r²SCAN gives CrZr2S4 (C2/m) (remark: metallic, and in good metals electrons carry most of the heat) a Wiedemann–Franz estimate of the electron thermal conductivity in PBEsol at 300 K of 5.2 W/m-K, a B/G of 1.48, a longitudinal sound velocity of 5.42 km s⁻¹, a transverse sound velocity of 3.23 km s⁻¹, an average sound velocity of 3.58 km s⁻¹, a Debye temperature (ΘD) of 397 K and an amorphous limit of the lattice thermal conductivity of 0.92 W/m-K.

r²SCAN gives La3PtGa3 (C2/m) a La 5d PDOS at EF (states/eV/La atom) of 0.74, a La 4f PDOS at EF (states/eV/La atom) of 0.086, a Pt 5d PDOS at EF (states/eV/Pt atom) of 0.22, a Ga 4s PDOS at EF (states/eV/Ga atom) of 0.030 and a Ga 4p PDOS at EF (states/eV/Ga atom) of 0.61.